First-principles data

r2SCAN+D4 gives monoclinic Li7I8 (No. 8) a static dielectric constant of 17.

r2SCANh gives orthorhombic NaReO4 (sodium rhenate(VII)) (No. 63) a static dielectric constant of 4.